Simulation summary

4H-SiC (P63mc), Pt on Si's site, 4H polytype, charge +1, spin 1/2, on the hexagonal site of Si, about Cs symmetry, nucleus: Si with 4 C at 1.86 to 1.88 Å, 3.15 Å from the atom with the most spin
functional: r2SCAN on HSE06 geometries
local spin population from Voronoi analysis: 0.012 electrons

reaction Ru(PhEt)(chd)(g) + 35/4 O2(g) → Ru(s) + C6H6(g) + 8 CO2(g) + 9/2 H2(g) + 3/2 H2O(g), PhEt: ethylbenzene, chd: 1,3-cyclohexadiene
functional: CCSD(T) with measured sublimation enthalpies
ΔHr at 298 K: -37.19 eV

reaction Ir(EtCp)(chd)* + O* → Ir(cyclo[C(CH2CH2)CHCHCHCH])(chd)* + OH* on Ir(100), chd: 1,3-cyclohexadiene
functional: harmonic transition-state theory on optB88-vdW//rev-vdW-DF2
remark: the same calculation in rev-vdW-DF2 missed its lab check on barriers; an adsorbed state has a lower form, perhaps behind a barrier
log10 of the forward rate constant in site⁻¹ s⁻¹ at 200 °C and unit coverages: -0.2
log10 of the forward rate constant in site⁻¹ s⁻¹ at 300 °C and unit coverages: 2.0
log10 of the forward rate constant in site⁻¹ s⁻¹ at 400 °C and unit coverages: 3.5

monoclinic hafnium oxide, complex formed by a vacancy on the Hf sublattice and a W dopant on a Hf site, net spin 0 μB at charge -2 and 1 μB at charge -3
functional: DFT-HSE06
remark: such values missed their lab check
ΔE_rel at q = -2, initial geometry q = -3: 0.99 eV
Huang–Rhys factor in charge state -2, starting from the geometry of charge state -3: 21
effective phonon energy ħΩ in charge state -2, along the -2/-3 configuration coordinate: 41 meV
ΔE_rel at q = -3, initial geometry q = -2: 0.95 eV
Huang–Rhys factor in charge state -3, starting from the geometry of charge state -2: 20
effective phonon energy ħΩ in charge state -3, along the -2/-3 configuration coordinate: 41 meV

near-interface O interstitial at Al2O3 on GaN(0001), 3.8 Å into the amorphous Al2O3 from interface 1, the Ga face, (0001), of GaN against Al2O3, bonded to 2 Al + 1 O at charge 0, bonded to 3 Al at charge -2
functional: DFT-HSE06
remark: one site in one model; this method missed its lab check; includes rebonding
mass-weighted distortion ΔQ (0/-2): 9.8 amu^½ Å

an O vacancy holding one H in amorphous SnO2, mean over sites, Fermi level at the conduction band minimum, against ½O2 and ½H2
functional: DD-PBE0
remark: a learned potential made the glass; not checked against measurements
charged-state formation energy (q = +1): 2.80 eV

α-cristobalite SiO2(101) surface with 4.9 single silanol groups per nm², C atom (in a molecule with no bond to the surface; bonded to H and 2 C; one of 2 alike) of intact adsorbed Pd(acac)2, coverage 0.61 per nm²
functional: r2SCAN+rVV10
bonded C–H distance: 1.08 Å
smallest bond length d(C–C): 1.39 Å
C-C bond length (max): 1.40 Å
Δz above the uppermost heavy atom of the adsorbate-free surface: 1.9 Å

pristine Cu(100), ordered monolayer of the alcohol C18H38O (R-OH → RO* + ½ H2, R = octadecyl)
functional: optB88-vdW on rev-vdW-DF2 geometries
remark: not checked against measurements; a small difference, which magnifies errors
energy change per molecule added on taking the packing density from 3.94 to 4.51 per nm² (negative if energy is released): -2.7 eV
energy change per molecule added on taking the packing density from 4.51 to 5.26 per nm² (negative if energy is released): -2.7 eV

amorphous In-Ga oxide (In:Ga = 1:2), O atom (bonded to 1 In and 2 Ga; 3.34 Å from the defect) at an O vacancy holding two H (charge +2; as one H on metal and a hydroxyl; the missing O was bonded to 1 In and 2 Ga; nearest metals Ga at 1.9 Å, In at 2.2 Å, Ga at 2.5 Å, Ga at 2.8 Å and Ga at 3.6 Å)
functional: LAK on r2SCAN geometries
remark: such values missed their lab check; a learned potential made the glass; the sign means little, as η is near 1
electric quadrupole coupling constant C_Q of the O-17 nucleus: 4.94 MHz

monoclinic gallium oxide, complex formed by an interstitial H atom and a C dopant on an O site, on the O site with 3 Ga neighbours at a mean 1.91 Å, net spin 0 μB at charge +3 and 1 μB at charge +2, in a metastable form at charge +3
functional: HISS
remark: it has rearranged away from the named sites; one charge is never the lowest (negative U); this method missed its lab check
(3+/2+) defect level above the top of the valence band: 2.57 eV
(3+/2+) defect level below the bottom of the conduction band: 2.82 eV

pristine Co(0001), ordered monolayer of the carboxylic acid C13H23F3O2 (R-COOH → RCOO* + ½ H2, R = 12,12,12-trifluorododecyl), 3.81 molecules per nm², 1 per cell
functional: rev-vdW-DF2
remark: not checked against measurements
monolayer formation energy per molecule from the uncoated substrate and the vapor (negative values favorable): -1.93 eV
reaction energy per unit area relative to the uncoated surface and gas-phase molecules (negative = favorable): -7.4 eV/nm²
surface work function prior to functionalisation: 5.22 eV

pristine W(110), surface W atom (bonded to H and 10 W, and to C of the adsorbate; level with the adsorbate-free surface's top heavy atom) beside intact adsorbed butanal, coverage 0.88 per nm²
functional: RPBE ΔSCF on r2SCAN+rVV10 geometries
remark: its lab check passed, but had no case like this
binding energy of the W 4f7/2 photoemission line (zero at the Fermi level, calibrated using one measured line): 31.22 eV
EB(W 4f7/2) − EB(substrate W 4f7/2): -0.17 eV

Mo(110) with half a monolayer of O adsorbed at three-fold hollows in a (2×1) pattern, C atom (bonded to 2 H, N and C; one of 4 alike) of intact adsorbed Hf(NEtMe)4, coverage 0.55 per nm²
functional: r2SCAN on r2SCAN+rVV10 geometries
remark: at best metastable, as a reacted form is lower
initial-state Bader charge of C (no core hole): 0.37 e
Bader charge on C in the core-hole state, including the charge of the hole: -0.77 e
Bader electrons gained by the adsorbate upon core-hole creation (overestimates the charge transfer): 0.41
max–min spread in initial-state C 1s chemical shifts among like atoms: 0.34 eV

gas-phase proton-transfer reaction Ga(CH3)2Cl + HCl → Ga(CH3)Cl2 + CH4
functional: r2SCAN-D4//ωB97X-D3(BJ)
enthalpy change from reactants to products at 298 K: -129.1 kJ/mol

amorphous indium gallium zinc oxide with an atomic ratio of In:Ga:Zn = 1:4:1, O atom (neighbours Ga at 1.91 Å (which has 6 O), Zn at 1.99 Å (5 O), In at 2.10 Å (6 O)), defect-free, quenched sample 4, 1 eV broadening, energy scale calibrated to ZnO's measured peak
functional: r2SCAN with a full core hole
remark: such values missed their lab check; a learned potential made the glass
oxygen K-edge XAS onset (0.25 Mb cross-section threshold): 531.71 eV
spectral centroid Ec of the oxygen K-edge absorption in the range 528 to 548 eV: 538.59 eV
position of the 1st of 3 absorption peaks at the O K edge: 534.1 eV
energy of the 2nd of 3 peaks in the O K-edge XANES: 537.7 eV
O K-edge XANES peak position (peak 3 of 3): 540.3 eV

Al2O3, recoiling Al atom, corundum structure, bonded to 6 O, 190-atom cell at 0 K, kicked along [0.22 -0.47 0.25 1], 41° from pointing at a bonded neighbour, on a line that passes 0.7 Å from the Al atom 2.6 Å ahead, one trajectory after a recoil of 39.1 eV
functional: r2SCAN molecular dynamics
recoil atom kinetic energy after 36.32 fs: 0.08 eV
recoil atom kinetic energy after 54.84 fs: 0.72 eV
recoil atom kinetic energy after 80.67 fs: 0.20 eV
recoil atom kinetic energy after 120.81 fs: 1.14 eV
recoil atom kinetic energy after 182.57 fs: 0.11 eV
recoil atom kinetic energy after 271.43 fs: 0.17 eV

β-Si3N4(0001) with 6.0 NH2/nm² and 6.0 NH/nm², band of the bend of CH bonded to two C (the 9th highest in wavenumber of 9 such; one mode per cell) at the reacting site after the step N-H* + SiPh(OMe)3 → N-SiPh(OMe)2* + MeOH, 1.5 nm² cell
functional: DFT-PBEsol
remark: not checked against measurements; the product may have lower forms
integrated IR absorption intensity per cell, polarised along the surface normal: 25 km/mol

surface reaction Si2H6* → SiH3SiH2* + H* on CsCl-type RuSi (110), Ru/Si-terminated, carrying 7.2 Cl per nm² beforehand, 0.97 nm² cell
functional: harmonic transition-state theory on rev-vdW-DF2
remark: this method missed its lab check on clean surfaces' barriers; the surface itself rearranges; the layer rearranges into a higher form than its reference, and a lower one may exist; any barrier to entering the layer is left out
log10 of the reactive uptake coefficient at 300 °C, excluding site blocking by the layer: 0.0

zircon-type hafnium silicate, complex formed by a vacancy on the Hf sublattice and a P dopant on a Si site, in its lowest form at each charge
functional: DFT-HSE06
remark: not checked against measurements
relaxation volume of the defect with charge -1, electron chemical potential at the VBM: 4.6 Å³
defect relaxation volume in charge state -1 at EF = E_CBM: 0.6 Å³
dE_f/dε_∥ ((001) biaxial strain, tension positive, charge state -1, EF = E_VBM): -80 meV/%
lowest slope of formation energy vs. tensile strain among defect orientations, uniaxial stress along [100], charge -1, Fermi level at the valence band maximum: -101 meV/%
formation energy change per unit tensile strain under [100] uniaxial stress, highest value over orientations, q = -1, EF at the valence band maximum: 25 meV/%

cubic ScAl (Pm-3m, #221), vacancy-mediated Cd diffusion, on Al's site, paired with a vacancy of Al
functional: DFT-r2SCAN
remark: not checked against measurements; the whole cell distorts, so it may depend on the cell's size; an upper bound; activation energies built on it missed their lab check
activation energy for migration in three dimensions: 2.78 eV
peak energy of the highest impurity–vacancy exchange step, measured from the most strongly bound impurity–vacancy pair: 2.50 eV

c-indium oxide, As dopant on an O site, charge +2, spin 1/2, about C1 symmetry, nucleus: In with 5 O at 2.08 to 2.22 Å and 1 As at 2.70 Å, 2.7 Å from the atom with the most spin
functional: DFT-HSE06
remark: this charge is never the stable one; the isotropic part lacks core polarization
A_iso(¹¹⁵In): 36.9 MHz
axial hyperfine parameter b for indium-115 (with A∥ = a + 2b): 14.9 MHz

the reaction Sc(Me-amd)Cp2* → Sc(CH3NC(CH3)NCH2)Cp2* + H* on Al/Sc-terminated Al3Sc(111) precovered with 3.4 C2H5 per nm², 2.03 nm² cell, Me-amd: N,N'-dimethylacetamidinate
functional: harmonic transition-state theory on r2SCAN+rVV10//rev-vdW-DF2
remark: the same calculation in rev-vdW-DF2 missed its lab check on clean surfaces' barriers; may be too fast, as any rise to the separated fragments isn't counted
log10 k_fwd (s⁻¹) at 200 °C: -1.5
log10 k_fwd (s⁻¹) at 300 °C: 0.9
log10 k_fwd (s⁻¹) at 400 °C: 2.6
log10 of the reactive uptake coefficient at 300 °C, excluding site blocking by the layer: -11.5

amorphous oxide of Ga and Zn in the atomic ratio 1:5, Zn atom (bonded to 4 O; 3.30 Å from the defect) at an O vacancy with one H 2.6 Å away (charge -1; as H on metal; the missing O was bonded to 1 Ga and 2 Zn; the metals nearest to the vacant site are Zn at 1.4 Å, Zn at 1.5 Å, Zn at 1.8 Å, Ga at 2.5 Å and Zn at 2.9 Å)
functional: HSE06 on r2SCAN geometries
remark: such values missed their lab check; a learned potential made the glass; it may ionize in a larger cell; metals trap two of the electrons, and in HSE06 such forms are almost never as stable as charge +1
QCC C_Q for Zn-67: -25.6 MHz

a free-standing (010) film of 6 cation layers cut from non-polar orthorhombic (Pbcn) ZrO2, indexed on a 5.0 × 5.6 × 5.2 Å cell, bare
functional: HSE06 on r2SCAN+rVV10 geometries
remark: not checked against measurements; the Pbcn crystal isn't quite a minimum; it may have no barrier to the lower form; only metastable; the k-mesh can miss a band edge
ionisation energy (mean of both faces): 5.22 eV
electron affinity averaged over both surfaces: 1.24 eV
calculated energy band gap (counting any surface states): 3.98 eV

cubic RhAl (rhodium aluminide) (Pm-3m, #221), vacancy-mediated Ag diffusion, on Al's site, paired with a vacancy of Al
functional: optB86b-vdW on r2SCAN geometries
remark: the same calculation in r2SCAN missed its lab check
diffusion activation energy at constant vacancy concentration: 2.55 eV

amorphous InGaZnO4 surface carrying 6.9 × 10¹⁴ OH/cm², loss peak (mostly the O-H stretch of OH bonded to Ga) in the infrared difference spectrum (after less before, reacting groups only, field normal to the surface, 20 cm-1 line width) of the step O-SiH3* + H2O → O-SiH2(OH)* + H2 (earlier: SiH3(NiPr2) binds at O-H and loses NiPr2 as HNiPr2), 1.2 nm² cell
functional: r2SCAN+rVV10
remark: such values missed their lab check in r2SCAN+rVV10; one small patch, and a learned potential made the glass; the product may have lower forms
harmonic frequency: 3807 cm^-1

reaction Ni(tmeda)(CH3)Cl* → Ni(tmeda)Cl* + CH3* on Ni(111), tmeda: tetramethylethylenediamine
functional: rev-vdW-DF2
remark: this method missed its lab check; the barrier may be far too high, as the path may not begin at the reactant's lowest pose; the saddle is mainly another motion than the bond's breaking; further bonds break past the saddle
Ea from the adsorbed reactant: 0.67 eV